{"compound": "HfSiO4", "space_group": "I41/amd", "system": "F on O's site next to N on O's site", "method": "hybrid DFT (HSE06)", "net magnetic moment of the defect with charge +3 [μ_B]": 1, "net magnetic moment of the defect with charge +2 [μ_B]": 0, "net magnetic moment of the defect with charge +1 [μ_B]": 1, "net magnetic moment of the defect with charge 0 [μ_B]": 0}
{"compound": "Cu2HgSnTe2Se2", "space_group": "C2", "system": "lithium-for-mercury substitution", "method": "r²SCAN+rVV10 with HSE06 band edges", "(0/-1) level relative to the valence band maximum [eV]": 0.04, "(0/-1) level's depth below the conduction band minimum [eV]": 0.33}
{"compound": "Sr3(BO3)P", "space_group": "P63/mmc", "system": "self-localized hole", "method": "DFT (r2SCAN)", "trapping energy E_trap [eV]": 0.20, "level position above the VBM [eV]": 0.86, "energy cost of the lattice distortion [eV]": 0.66, "hopping activation energy Ea [eV]": 0.08}
{"compound": "Cd5TeS4", "space_group": "I-4m2", "system": "Eu on Cd's site, site 2a at 0 0 0, in the growth that favours it most", "method": "r²SCAN+rVV10 with HSE06 band edges", "formation energy at the VBM for charge state +1 [eV]": 0.52, "formation energy at the VBM for charge state 0 [eV]": 0.99}